Simulation summary

Calculations on the (11-20) facet of CoAg intermetallic (space group R-3m) (d_slab = 4.0 Å) with DFT (PBE) yield an electronic density of states near the Fermi level (within about 0.2 eV) of 1.046 states/eV per atom, a spin polarization P close to the Fermi level of -69.84 % and a maximum local spin moment of 1.986 μB. Calculations on the (001) surface of Fe3Ni2 (space group C2/m) (16.5 Å film) with r2SCAN+rVV10 yield an electronic density of states near the Fermi level (within about 0.2 eV) of 0.801 states/eV per atom, a spin polarization P close to the Fermi level of -66.71 % and a maximum local spin moment of 2.969 μB. With PBE+U, we obtain for the (11-20) surface of CuZnO2 (space group P3m1) (6.4 Å film) an electronic density of states near the Fermi level (within about 0.2 eV) of 0.409 states/eV per atom. Calculations on TiTaRu2 intermetallic (space group P4/mmm) with DFT-LDA yield an electronic density of states near the Fermi level (within about 0.2 eV) of 0.845 states/eV per atom and a mean Fermi velocity ⟨v_F⟩ of 2.951 10⁵ m/s. Calculations on the (110) facet of Ni2MnFe intermetallic (space group P4/mmm) (d_slab = 5.6 Å) with DFT-LDA yield an electronic density of states near the Fermi level (within about 0.2 eV) of 0.954 states/eV per atom, a spin polarization P close to the Fermi level of -45.95 % and a maximum local spin moment of 4.005 μB. With DFT (PBEsol), we obtain for the (110) surface of NbRu2Al (space group Fm-3m) (4.4 Å film) an electronic density of states near the Fermi level (within about 0.2 eV) of 0.845 states/eV per atom. Calculations on fcc Ag(001) surface (d_slab = 4.0 Å) with DFT-LDA yield an electronic density of states near the Fermi level (within about 0.2 eV) of 0.317 states/eV per atom. Calculations on the (110) facet of TiRu2Al intermetallic (space group P4/mmm) (d_slab = 8.5 Å) with DFT (PBEsol) yield an electronic density of states near the Fermi level (within about 0.2 eV) of 0.693 states/eV per atom.